Crystal & Symmetry & Method & Elastic Debye temperature [K] & experiment \\
\hline
trigonal CsTlI₂ & P3̄m1 & PBE & 86.41 & - \\
AlB2-type vanadium diboride & P6/mmm & PBEsol & 1157 & Debye temperature 880 K \\
In$_{3}$PAs$_{2}$ & Imm2 & PET-OMat-S (machine-learned potential) & 252.7 & - \\
Ga2PAs & P-4m2 & LDA & 387.3 & - \\
Al2Pd3 & Fmmm & PET-OMAD-S (machine-learned potential) & 277.0 & - \\
LiYTe2 & R-3m & LDA & 235.1 & - \\
In$_{6}$AlAs$_{5}$Sb$_{2}$ & Cm & PET-OMat-S (machine-learned potential) & 229.6 & - \\
ordered In$_{0.5}$Al$_{0.5}$Sb & P$\bar{4}$m2 & r2SCAN+rVV10 & 241.0 & - \\
bcc tantalum & - & PBEsol & 261.4 & Debye temperature 230 K (approximate value) \\
HfNbN$_{2}$ & P$\bar{6}$m2 & PBE & 580.1 & - \\
K$_{2}$PdO$_{2}$ & Immm & PBEsol & 242.4 & - \\
In3P2As & Imm2 & PBE & 268.7 & - \\
Pt$_{2}$LaZn & P4/mmm & PBE & 174.5 & - \\
IrRhAl$_{2}$ & P4/mmm & PBEsol & 432.9 & - \\
Be2Cd2Se3Te & P3m1 & PBEsol & 236.7 & - \\
ordered In$_{0.75}$Al$_{0.25}$P & P3m1 & PBEsol & 324.9 & - \\